Computed values

1. CdZnS2 (space group P-4m2), at 1 GPa: HSE06@PBE calculated smallest valence-to-conduction band gap at the same k-point 2.564 eV
2. trigonal TiSiC<sub>2</sub> (space group No. 156): DFT (PBEsol) calculated smallest valence-to-conduction band gap at the same k-point 1.039 eV